Simulation summary

formula; space group; system; method; remark; result
rhombohedral ZrP; R3m, #160; neutral P vacancy (site 1 of 2), 28 atoms per supercell; DFT-r2SCAN; -; mean density of states in a window of roughly ±0.4 eV centred on E_F 0.375 states/eV per atom
orthorhombic Zn3AuBa2; Fmmm, #69; -; vdW-DF2; -; mean density of states in a window of roughly ±0.4 eV centred on E_F 0.736 states/eV per atom
monoclinic Ti3CrC3N; Cm, #8; neutral N vacancy, 32 atoms per supercell; DFT-HSE06; -; "mean density of states in a window of roughly ±0.4 eV centred on E_F 0.154 states/eV per atom; spin polarization P close to the Fermi level 6.67 %; M_tot per cell 2.254 μ_B; largest atomic spin magnetic moment 2.187 μ_B"
CaMgAl4; F-43m; neutral Al-on-Mg antisite, 48-atom cell; optB88-vdW; doubtful; mean density of states in a window of roughly ±0.4 eV centred on E_F 0.562 states/eV per atom
rhombohedral ZnNiPd2Sc4; R-3m, #166; Cd atom occupying a Zn lattice site, substituted fraction x = 1/4; DFT-r2SCAN; -; mean density of states in a window of roughly ±0.4 eV centred on E_F 0.671 states/eV per atom
triclinic Sn3Au8Ca3; P-1, #2; -; r2SCAN+SOC; -; mean density of states in a window of roughly ±0.4 eV centred on E_F 0.366 states/eV per atom
RuCo2Ni; P4/mmm; neutral Ru vacancy, 32-atom cell; DFT-PBEsol; -; "mean density of states in a window of roughly ±0.4 eV centred on E_F 1.482 states/eV per atom; spin polarization P close to the Fermi level -6.57 %; M_tot per cell 26.96 μ_B; largest atomic spin magnetic moment 1.386 μ_B"
Sr2Cu2CoO2Se2; I4/mmm; Mn substituting for Cu, 1 in 8; DFT-PBEsol; -; "mean density of states in a window of roughly ±0.4 eV centred on E_F 0.350 states/eV per atom; spin polarization P close to the Fermi level -70.31 %; M_tot per cell 12.82 μ_B; largest atomic spin magnetic moment 3.849 μ_B"
triclinic Sc5SiTe5; P-1, #2; Se atom occupying a Te lattice site (site 3 of 3), substituted fraction x = 1/15; SCAN+rVV10; -; mean density of states in a window of roughly ±0.4 eV centred on E_F 0.297 states/eV per atom
monoclinic SnTi2NbS8; C2, #5; Zr atom occupying a Ti lattice site (site 1 of 2), substituted fraction x = 1/8; GFN1-xTB (tight binding); doubtful: it relaxed to a cell whose proportions differ from the given one's by over 8%; mean density of states in a window of roughly ±0.4 eV centred on E_F 0.748 states/eV per atom
tetragonal Cu3AsSe4; I-42m, #121; Ag atom occupying a Cu lattice site (site 2 of 2), substituted fraction x = 1/12; OFR2; -; mean density of states in a window of roughly ±0.4 eV centred on E_F 0.397 states/eV per atom
monoclinic AuPt5Mg6; P2/m, #10; neutral Pt vacancy (next to 8 Mg and 4 Pt), 24 atoms per supercell; DFT-PBEsol; -; mean density of states in a window of roughly ±0.4 eV centred on E_F 0.276 states/eV per atom
orthorhombic Sn3GaLa4; Pmm2, #25; -; DFT-HSE06; -; mean density of states in a window of roughly ±0.4 eV centred on E_F 0.658 states/eV per atom
trigonal Fe2TiSr3O9; P-3m1, #164; -; DFT-PBEsol; -; "mean density of states in a window of roughly ±0.4 eV centred on E_F 0.279 states/eV per atom; spin polarization P close to the Fermi level -17.56 %; largest atomic spin magnetic moment 2.436 μ_B"
tetragonal CuNiZrSi2; I-4m2, #119; Y atom occupying a Zr lattice site, substituted fraction x = 1/5; rev-vdW-DF2; -; mean density of states in a window of roughly ±0.4 eV centred on E_F 0.328 states/eV per atom
hexagonal AlAuSc; P-62c, #190; Ag atom occupying an Au lattice site (next to 6 Al and 3 Sc), substituted fraction x = 1/12; DFT-PBEsol; doubtful: the cells may differ in a second way, such as a distortion that only some of them made, so their differences needn't come from the stated change; mean density of states in a window of roughly ±0.4 eV centred on E_F 0.377 states/eV per atom